Calculations on the (11-20) surface of PbMgO3 [R3c] with r²SCAN yield an ionisation energy of 7.22 eV.
Calculations on the (130) surface of Ti3IrO [Cmcm] with r²SCAN yield a work function Φ of 4.05 eV.
With r2SCAN+rVV10, we obtain for O2PbSr [No. 11] a theoretical density of 7.05 g/cm3, a ΔE vs. competing phases of 28 meV/atom and an E_coh of 4.82 eV/atom.
With r²SCAN, we obtain for a (10-11) slab of Co3SiTa2 [No. 194] a specific surface energy of 2.86 J m-2.
With r²SCAN, we obtain for a (10-2) slab of LaSb3Se6 [No. 11] a specific surface energy of 0.14 J m-2.
Calculations on a (110) slab of Li15Pb4 [No. 220] with r²SCAN yield a r2SCAN-calculated energy of nondissociative adsorption of NH3 of -0.80 eV.
With r²SCAN, we obtain for a (001) slab of GeNiSb [No. 61] a r2SCAN-calculated energy of nondissociative adsorption of H2O of -0.28 eV.
Calculations on a (10-10) slab of ReSiZr [No. 189] with the study of adsorption in HSE06 (starting from r2SCAN's structures) yield a HSE06 adsorption energy of H of -1.323 eV.